r2SCAN run on Hf4AsN4Te [P63/mmc] finished: mass per unit volume = 10.26 g cm⁻³, cohesive energy = 6.58 eV atom⁻¹, N(EF) = 0.139 per eV per atom